Calculated properties

Calculations on AgIn5 (P4/mmm) with r2SCAN+rVV10 yield a ΔHf of 0.01 eV atom⁻¹.